Computed values

orthorhombic InMgCl5 [Immm] by PBEsol -> electron effective mass m* 0.34 mₑ
triclinic C10H8Br2F2N2Pt [P-1], at 0.5 GPa by HSEsol -> calculated minimum vertical band gap 3.403 eV